DFT results

## (105) Mg7Au2In surface in No. 139
DFT (r2SCAN) results
E_vac − EF: 3.64 eV

## Zn2AlO2N in No. 36
hybrid DFT (HSE06) results
enthalpy of formation: -1.58 eV/atom

## CsCuSe4 in No. 19
DD-r2SCANH with spin-orbit coupling results
calculated VBM–CBM gap: 2.21 eV

## AlHf4N3 in No. 194, dilute limit of In doping
DFT (r2SCAN) results
indium heat of solution: -0.31 eV
ΔH_sol(In) at saturation: -0.03 eV
change in supercell volume due to one In atom: 3.9 Å3

## Zr4N5 in No. 87
DFT (r2SCAN) results
net magnetization: 0.00 μB/atom

## Sr(NO3)2 in No. 205
a fit to the RPA's screening (on r2SCAN's bands) results
screening parameter μ: 1.41 Å⁻¹

## (10-10) LuYO3 surface in No. 194
DFT (r2SCAN) results
VBM depth below vacuum: 5.44 eV

## Pt32B in No. 215, nonmagnetic calculation
DFT (r2SCAN) results
calculated density: 20.70 g/cm^3
cohesion energy: 5.68 eV/atom
DOS at the Fermi level: 1.62 per eV per atom

## (310) Au2TlBi2 surface in No. 12
r2SCAN+rVV10 results
E_vac − EF: 4.04 eV

## HgBe2Se3 in No. 43
r2SCAN+rVV10, averaged at 300 K results
average effective mass of holes: 0.69 m_e

## ScWTc2 in No. 225
DFT (r2SCAN) results
enthalpy of formation: -0.24 eV/atom

## HgWO4 in No. 15
DFT (r2SCAN) results
calculated VBM–CBM gap: 2.72 eV

## (01-18) Zn4Al surface in No. 166
DFT (r2SCAN) results
specific surface energy: 0.67 J m⁻²

## Ni2MnTe3 in No. 11
DFT (r2SCAN) results
E_form of the lowest-energy stoichiometric antisite pair: 0.46 eV

## cubic BaSnO3 in Pm-3m, neutral Sn vacancy
DFT (r2SCAN) results
change in net spin moment caused by a single vacancy: 0.00 μ_B

## CdVO3 in No. 62, v(O)^0 center, under oxygen-rich conditions
DFT (r2SCAN) results
ΔEf: 4.10 eV

## Tl2Cu2SnTe4 in No. 42
DFT (r2SCAN) results
ε_elec from r2SCAN: 17.09

## Zr4N in No. 64
the RPA on formation and cohesion (on r2SCAN's orbitals) results
cohesive energy in the random-phase approximation: 6.48 eV/atom

## CuGa2AsS2 in No. 119
DFT (r2SCAN) results
cell volume per atom: 20.0 Å^3/atom

## TiTeSe in No. 156
linear response in PBEsol results
λ: 0.37

## Re2Rh in No. 63
r2SCAN+rVV10 results
enthalpy of formation: -0.13 eV/atom

## (110) Ba2AgInO4 surface in No. 123
DFT (r2SCAN) results
specific surface energy: 0.80 J m⁻²

## Cu2HgSnTeS3 in Cm, interstitial O
the study of a defect (r2SCAN, against HSE06's band edges) results
formation energy of the defect with the Fermi level at mid-gap, under growth conditions that favour it: 2.09 eV
interstitial E_f at EF = Eg/2 (elemental chemical potential): -0.48 eV

## monoclinic MnV2O6
r2SCAN+rVV10 results
net magnetization: 0.00 μB/atom